Computed values

| crystal | symmetry | functional | remark | highest zone-center phonon frequency [cm-1] |
|---|---|---|---|---|
| C3 Si2 Zr1 | No. 156 | PET-OMAD-S (machine-learned potential) | without LO-TO splitting | 877 |
| MoIrGe (molybdenum iridium germanide) | No. 216 | PET-MAD-S 1.6 (machine-learned potential) | without LO-TO splitting | 225 |